[DD-PBE0 on HSE06 geometries] Si (silicon), Cᵢ-In_Si complex, charge 0, spin 1/2, about Cs symmetry, nucleus: Si with 1 C at 1.81 Å and 3 Si at 2.33 to 2.39 Å, 1.81 Å from the atom with the most spin (remark: sensitive to the k-mesh): net spin on the atom (in its Voronoi cell) = 0.021 electrons
[PBEsol on HSE06 geometries] 3C-silicon carbide, V_C, 3C polytype, charge +1, spin 1/2, about Cs symmetry, nucleus: Si with 3 C at 1.86 to 1.90 Å, with the most spin (remark: not a gapped ground state in this method): net spin on the atom (in its Voronoi cell) = 0.074 electrons
[DFT-HSE06] HfO2 (Pca21), vacancy of O, charge +1, spin 1/2, on the O site with 3 Hf at a mean 2.10 Å, about C1 symmetry, nucleus: Hf with 6 O at 2.10 to 2.20 Å, with the most spin (remark: the electron may be partly the host's own): net spin on the atom (in its Voronoi cell) = 0.254 electrons, net s spin on the atom (in its PAW sphere) = 0.005 electrons, net p spin on the atom (in its PAW sphere) = 0.008 electrons, net d spin on the atom (in its PAW sphere) = 0.075 electrons
[DD-PBE0 on HSE06 geometries] beta-silicon nitride, Mg_Si, charge 0, spin 1, about Cs symmetry, nucleus: Si with 4 N at 1.65 to 1.77 Å, 3.56 Å from the atom with the most spin, mean of 2 alike: net spin on the atom (in its Voronoi cell) = 0.001 electrons